Calculated properties

bare β-Si3N4(0001), Si atom (in C2H7Si; bonded to H and 2 C, and to N of the surface) of reacted SiHMe3 (split into C2H7Si (on N and Si) and CH3 (on Si)), coverage 0.67 per nm² by r2SCAN+rVV10 (remark: the surface is metastable, as it has a lower form; other products may be lower) → bond length Si-H 1.60 Å, shortest bond length Si-C 1.84 Å, longest bond length Si-C 1.85 Å, bond length Si-N (to the surface) 1.72 Å, height above the adsorbate-free surface's top heavy atom 1.3 Å
pristine anatase TiO₂(101), Si atom (bonded to H and 3 N) of intact adsorbed SiH(NMe2)3, areal coverage of 0.86 per square nanometer by r2SCAN+rVV10 (remark: at best metastable, as a reacted form is lower) → bond length Si-H 1.49 Å, shortest bond length Si-N 1.70 Å, longest bond length Si-N 1.81 Å, height above the adsorbate-free surface's top heavy atom 2.5 Å
gallium(III) phosphide (GaP), pair made of a Si substitutional on Ga and H at an interstitial site, 0 charge state, C_3v configuration by PBEsol at r2SCAN's lattice → bond length Si-H (at the defect, 64-site cell, one k-point) 1.565 Å
bare, distorted (100) surface of cubic TaN, Si atom (bonded to 2 H and 2 Cl, and to N of the surface) of intact adsorbed SiH2Cl2, areal coverage of 0.65 per square nanometer by r2SCAN+rVV10 (remark: the thin slab distorts; the surface is metastable, as it has a lower form; at best metastable, as a reacted form is lower) → bond length Si-H 1.47 Å, shortest bond length Si-Cl 2.36 Å, longest bond length Si-Cl 2.37 Å, bond length Si-N (to the surface) 1.75 Å, height above the adsorbate-free surface's top heavy atom 2.1 Å